Task: estimate the PET-OMat-S (machine-learned potential) result for tetragonal ordered MgS0.5Te0.5 (I-42d, tetragonal).
Answer: V/N 28 Å^3/atom

Q: What does r²SCAN give for hexagonal AlTi4C2Se (P-6m2, hexagonal)?
A: The electronic density of states near the Fermi level (within about 0.2 eV) is 0.245 states/eV per atom.

Q: What does PET-OMat-S (machine-learned potential) give for hexagonal CaScGa intermetallic (P63/mmc, hexagonal)?
A: The enthalpy of formation is -0.3 eV per atom.

Q: What does LDA give for trigonal V2Os intermetallic (P-3m1, trigonal) (in the Nb2Os lattice)?
A: The electronic density of states near the Fermi level (within about 0.2 eV) is 0.745 states/eV per atom.

Task: estimate the GGA-PBEsol result for triclinic CdZn3SSe2Te (P1, triclinic) (+1.6% uniaxial deformation along [001], cell otherwise fixed) (remark: doubtful).
Answer: total (electronic + ionic) dielectric constant 11

Q: What does r²SCAN give for cubic sodium molybdenum thallium fluoride (NaMoTl2F6) (Fm-3m, cubic) (remark: without LO-TO splitting)?
A: The maximum zone-center phonon frequency (no LO-TO splitting) is 532 cm⁻¹.

Task: estimate the GAM result for tetragonal CuCs5O2Te (P4/mmm, tetragonal).
Answer: single-crystal elastic constant C33 23.60 GPa, single-crystal elastic constant C44 5.41 GPa, VRH Poisson's ratio 0.324, longitudinal sound speed in the polycrystalline material 2.472 km/s, transverse elastic wave velocity in the polycrystal 1.262 km/s and Debye temperature from elastic constants 121.9 K

Task: estimate the LDA result for monoclinic magnesium zinc nitride (Mg2ZnN2) (C2/m, monoclinic).
Answer: electron effective mass 0.17 m₀